{"formula": "the reaction N2H4* → NH2NH* + H* on Ru(0001) precovered with 1.9 acac per nm²", "case": "1.59 nm² cell, acac: acetylacetonate", "xc": "r²SCAN+rVV10//rev-vdW-DF2", "remark": "the same calculation in rev-vdW-DF2 missed its lab check on clean surfaces' barriers; the barrier may be far too high, as the path may not begin at the reactant's lowest pose; the clean surface's cell may differ in width", "ΔETS relative to the clean surface (gas-phase reference for both) [eV]": 0.06}
{"formula": "the reaction NH3* + Cl* → NH2* + HCl* on Mo(110) precovered with 5.3 Cl per nm²", "case": "1.12 nm² cell", "xc": "RPBE//rev-vdW-DF2", "remark": "the clean surface's value is doubtful", "ΔETS relative to the clean surface (gas-phase reference for both) [eV]": 0.61}